Formula, Space group, Case, Method, Remark, Result
gallium monoarsenide, -, "Mg-Ga pair (Mg_Ga–Ga_As), lowest-energy configuration for each charge state", DFT-HSE06, -, "change in defect formation energy at -1.5% volumetric strain under hydrostatic deformation, charge state +3, Fermi level at the VBM 156 meV; change in defect formation energy at +1.5% volumetric strain under hydrostatic deformation, charge state +3, Fermi level at the VBM -158 meV"
baddeleyite-type hafnium(IV) oxide, -, "N-N pair (N_O–N_O), lowest-energy configuration for each charge state", DFT-HSE06, the spin is unsure; the supercell may bias an open shell's anisotropy; not checked against measurements, "change in defect formation energy at -1.5% volumetric strain under hydrostatic deformation, charge state +2, Fermi level at the VBM 75 meV; change in defect formation energy at +1.5% volumetric strain under hydrostatic deformation, charge state +2, Fermi level at the VBM -92 meV; strain-induced shift in formation energy under -2% in-plane biaxial strain on (001), q = +2, EF = E_VBM 3 meV; strain-induced shift in formation energy under +2% in-plane biaxial strain on (001), q = +2, EF = E_VBM -148 meV; change in defect formation energy at -1% strain under uniaxial stress along [100], charge state +2, Fermi level at the VBM -12 meV; change in defect formation energy at +1% strain under uniaxial stress along [100], charge state +2, Fermi level at the VBM 9 meV"
4H-carborundum, -, "pair made of a substitutional vanadium impurity at the Si site and a C-on-Si antisite, lowest-energy configuration for each charge state", DFT-HSE06, not checked against measurements, "change in defect formation energy at -1.5% volumetric strain under hydrostatic deformation, charge state -1, Fermi level at the VBM -94 meV; change in defect formation energy at +1.5% volumetric strain under hydrostatic deformation, charge state -1, Fermi level at the VBM 88 meV; strain-induced shift in formation energy under -2% in-plane biaxial strain on (001), q = -1, EF = E_VBM -258 meV; strain-induced shift in formation energy under +2% in-plane biaxial strain on (001), q = -1, EF = E_VBM 10 meV; ΔE_form (-1% strain, uniaxial stress ∥ [100], q = -1, EF at VBM, most stable orientation) -117 meV; ΔE_form (+1% strain, uniaxial stress ∥ [100], q = -1, EF at VBM, most stable orientation) -40 meV"
β-gallium sesquioxide, -, "H-Fe pair (H_i–Fe_Ga), lowest-energy configuration for each charge state", DFT-HSE06, the supercell may bias an open shell's anisotropy; not checked against measurements, "change in defect formation energy at -1.5% volumetric strain under hydrostatic deformation, charge state 0 106 meV; change in defect formation energy at +1.5% volumetric strain under hydrostatic deformation, charge state 0 -106 meV; ΔE_form (-2% biaxial strain, (001) plane, q = 0) 263 meV; ΔE_form (+2% biaxial strain, (001) plane, q = 0) -255 meV; ΔEf (q = 0) at -1% strain under uniaxial stress along [100] 42 meV; ΔEf (q = 0) at +1% strain under uniaxial stress along [100] -40 meV"
aluminium nitride, -, "Y-Si pair (Y_Al–Si_Al), lowest-energy configuration for each charge state", DFT-HSE06, not checked against measurements, "change in defect formation energy at -1.5% volumetric strain under hydrostatic deformation, charge state +1, Fermi level at the VBM 180 meV; change in defect formation energy at +1.5% volumetric strain under hydrostatic deformation, charge state +1, Fermi level at the VBM -174 meV; strain-induced shift in formation energy under -2% in-plane biaxial strain on (001), q = +1, EF = E_VBM 280 meV; strain-induced shift in formation energy under +2% in-plane biaxial strain on (001), q = +1, EF = E_VBM -285 meV; ΔE_form (-1% strain, uniaxial stress ∥ [100], q = +1, EF at VBM, most stable orientation) 33 meV; ΔE_form (+1% strain, uniaxial stress ∥ [100], q = +1, EF at VBM, most stable orientation) -73 meV"
c-boron nitride, -, "Mg-C pair (Mg_B–C_B), lowest-energy configuration for each charge state", DFT-HSE06, not checked against measurements, "change in defect formation energy at -1.5% volumetric strain under hydrostatic deformation, charge state 0 324 meV; change in defect formation energy at +1.5% volumetric strain under hydrostatic deformation, charge state 0 -318 meV; formation energy relative to the unstrained crystal at -2% biaxial strain in the (001) plane, most stable orientation, defect charge 0 628 meV; formation energy relative to the unstrained crystal at +2% biaxial strain in the (001) plane, most stable orientation, defect charge 0 -729 meV; strain-induced shift in formation energy for the lowest-energy defect orientation, uniaxial stress along [110], -1% strain, q = 0 151 meV; strain-induced shift in formation energy for the lowest-energy defect orientation, uniaxial stress along [110], +1% strain, q = 0 -203 meV"
C, Fd-3m, "Al on C's site next to Mg on C's site, in its lowest form at each charge", DFT-HSE06, -, "change in defect formation energy at -1.5% volumetric strain under hydrostatic deformation, charge state +1, Fermi level at the VBM 741 meV; change in defect formation energy at +1.5% volumetric strain under hydrostatic deformation, charge state +1, Fermi level at the VBM -728 meV; ΔEf at -2% biaxial strain in the (001) plane, lowest-energy defect orientation, q = +1, EF = E_VBM 1854 meV; ΔEf at +2% biaxial strain in the (001) plane, lowest-energy defect orientation, q = +1, EF = E_VBM -1481 meV; ΔE_form (-1% strain, uniaxial stress ∥ [110], q = +1, EF at VBM, most stable orientation) 400 meV; ΔE_form (+1% strain, uniaxial stress ∥ [110], q = +1, EF at VBM, most stable orientation) -447 meV"
alpha-aluminum(III) oxide, -, "La-C pair (La_Al–C_Al), lowest-energy configuration for each charge state", DFT-HSE06, the supercell may bias an open shell's anisotropy; not checked against measurements, "change in defect formation energy at -1.5% volumetric strain under hydrostatic deformation, charge state +2, Fermi level at the VBM 466 meV; change in defect formation energy at +1.5% volumetric strain under hydrostatic deformation, charge state +2, Fermi level at the VBM -467 meV; strain-induced shift in formation energy under -2% in-plane biaxial strain on (001), q = +2, EF = E_VBM 948 meV; strain-induced shift in formation energy under +2% in-plane biaxial strain on (001), q = +2, EF = E_VBM -554 meV; ΔE_form (-1% strain, uniaxial stress ∥ [100], q = +2, EF at VBM, most stable orientation) 100 meV; ΔE_form (+1% strain, uniaxial stress ∥ [100], q = +2, EF at VBM, most stable orientation) -131 meV"
HfSiO4, I41/amd, "B on Si's site next to Ti on Hf's site, in its lowest form at each charge", DFT-HSE06, the pair may not be bound; the supercell may bias an open shell's anisotropy; not checked against measurements, "change in defect formation energy at -1.5% volumetric strain under hydrostatic deformation, charge state -3, Fermi level at the VBM 28 meV; change in defect formation energy at +1.5% volumetric strain under hydrostatic deformation, charge state -3, Fermi level at the VBM -56 meV; strain-induced shift in formation energy under -2% in-plane biaxial strain on (001), q = -3, EF = E_VBM -18 meV; strain-induced shift in formation energy under +2% in-plane biaxial strain on (001), q = -3, EF = E_VBM -180 meV; ΔE_form (-1% strain, uniaxial stress ∥ [100], q = -3, EF at VBM, most stable orientation) -15 meV; ΔE_form (+1% strain, uniaxial stress ∥ [100], q = -3, EF at VBM, most stable orientation) -51 meV"